## MgZn (space group P-6m2, No. 187), +0.75% (0001) biaxial strain
GGA-PBEsol results
DOS within ~0.2 eV of EF: 0.297 states/eV per atom
mean Fermi speed: 10.84 10⁵ m/s
strain energy per atom: 0.677 meV/atom
mean biaxial stress (tension positive): 0.596 GPa

## Nb2CN (space group R-3m, No. 166), +1.6% uniaxial strain parallel to [0001]
GGA-PBEsol results
DOS within ~0.2 eV of EF: 0.319 states/eV per atom
mean Fermi speed: 7.158 10⁵ m/s
strain energy per atom: 3.475 meV/atom
axial stress under uniaxial loading (tensile positive): 6.372 GPa